With DFT (PBEsol), we obtain for B substituting for Si (site 2 of 5) in SnSi5Ge6 in P3m1 (1 in 20) (remark: doubtful) a net spin moment of the cell of 0.000 μB and a largest spin moment on one atom of 0.000 μB.
With DFT-LDA, we obtain for Zn substituting for Ga (next to 1 Ga and 3 Se) in Ga2SeS in P-6m2 (1 in 16) (remark: doubtful) a net spin moment of the cell of 0.183 μB and a largest spin moment on one atom of 0.034 μB.